Computed values

gaseous Hf(NH2)(NMe2)2⁻, singlet, anion of: amidobis(dimethylamido)hafnium; ωB97X-D3(BJ); Hirshfeld charge on Hf: 0.14 e; net Hirshfeld charge on the amido (NH2) group: -0.36 e; net charge on each dimethylamido ligand from Hirshfeld population analysis: -0.39 e
amorphous form of InGaZnO4, O atom (bonded to 3 In; to 3 In and 1 Ga without the defect; 3.06 Å from the defect) at an O vacancy (charge +2; the missing O was bonded to 1 In, 1 Ga and 1 Zn; nearest metals Ga at 2.3 Å, In at 2.5 Å, Zn at 2.7 Å, Ga at 2.7 Å and Ga at 3.2 Å); HSE06 on r2SCAN geometries (remark: such values missed their lab check; a learned potential made the glass); ¹⁷O quadrupole coupling constant (C_Q): 3.79 MHz
bare α-Al2O3(0001), Se atom (in HSe; bonded to H, and to Al of the surface) of reacted H2Se (split into HSe (on Al) and H (on O)), coverage 0.73 per nm²; r2SCAN ΔSCF on r2SCAN+rVV10 geometries (remark: not checked against measurements; other products may be lower); EB(Se 3d5/2) − EB(Se 3d5/2 of Se bonded to 2 H in gas-phase H2Se): -3.05 eV; initial-state component of the Se 3d5/2 binding energy shift with respect to Se coordinated by 2 H atoms in gaseous H2Se: -1.56 eV; core-hole screening part of the Se 3d5/2 CLS relative to Se coordinated to 2 H in an isolated H2Se molecule: -1.49 eV
rutile-type TiO2 with 1 Zn on the Ti sublattice and 2 F on the O sublattice per 8-formula-unit cell, lowest-energy arrangement identified, zero stress, space group C2/m; r2SCAN+rVV10 (remark: not checked against measurements); average bond length dav of Ti: 1.942 Å; smallest nearest-neighbor distance around Ti: 1.819 Å; effective CN of Ti atoms: 5.7; maximum atomic displacement of Ti relative to its ideal position: 0.19 Å; average bond length dav of Zn: 2.035 Å; smallest nearest-neighbor distance around Zn: 1.984 Å
the gas-phase dissociative ionization e⁻ + FeI(CO) → FeI⁺ + CO + 2 e⁻; ωB97M-V//ωB97X-D3(BJ) (remark: not checked against measurements); Eth (thermochemical, 0 K): 9.22 eV
dissociation of Al(CH3CH(CH2)CH3)2I* into Al(CH3CH(CH2)CH3)2* and I* on Al-terminated θ-CuAl2(001); rev-vdW-DF2; breaking Al-I bond distance at the TS: 3.48 Å; imaginary frequency of the transition state (magnitude, rigid slab): 25 cm-1; q_ads(TS), net Bader charge: -0.63 e; ZPE difference between transition state and initial state: -0.01 eV
GaP (space group No. 216), slip by 1/2[1-10] on (111), glide-set slip; DFT-r2SCAN; Burgers vector magnitude of the slip: 3.855 Å
amorphous form of Ga2O3, O atom (neighbours Ga at 1.83 Å (which has 4 O), Ga at 1.91 Å (5 O), Ga at 1.94 Å (5 O)), defect-free, melt-quenched sample 3, broadened by 1 eV, energy scale aligned to the experimental peak of ZnO; r2SCAN with a full core hole (remark: such values missed their lab check; a learned potential made the glass); O K-edge absorption onset at a cross section of 0.25 Mb: 532.67 eV; O K-edge absorption centroid position in the 528–548 eV window: 539.11 eV; E_peak (O K-edge XAS, peak 1 of 3): 534.3 eV; O K-edge absorption peak energy (2nd of 3 peaks): 538.3 eV; position of the 3rd of 3 oxygen K-edge X-ray absorption peaks: 541.9 eV
gas-phase ion-pair formation e⁻ + Ni(allyl) → Ni⁻ + allyl⁺ + e⁻; r2SCAN-D4//ωB97X-D3(BJ) (remark: not checked against measurements); Eth (thermochemical, 0 K): 9.38 eV
fluorinated MgO(111), with 13.1 bridging F per nm², Cl atom (bonded to Al; one of 3 alike) of intact adsorbed AlCl3, coverage 1.09 per nm²; r2SCAN ΔSCF on r2SCAN+rVV10 geometries (remark: not checked against measurements); ΔEB(Cl 2p3/2) relative to Al-bonded Cl in AlCl3 gas: -2.04 eV; initial-state contribution to the chlorine 2p3/2 chemical shift from chlorine bonded to aluminum in AlCl3 vapour: -1.29 eV; final-state contribution to the Cl 2p3/2 core-level shift relative to Cl bonded to Al in gas-phase AlCl3: -0.75 eV
interstitial H at a high-Σ asymmetric grain boundary in bcc Mo (Σ75, (3 -4 0)/(2 -11 10), 52.2°), MLIP stability rank 107/210 (rank 1 most stable), solute coverage 0.67 atoms/nm²; DFT-r2SCAN (remark: not checked against measurements); segregation energy relative to the most stable bulk Mo site (negative = bound): -0.21 eV
gas-phase electron-impact dissociative ionization SnCl3I + e⁻ → Cl⁺ + SnCl2I + 2e⁻; B2GP-PLYP-D3(BJ)//ωB97X-D3(BJ) (remark: not checked against measurements); Eth (thermochemical, 0 K): 16.31 eV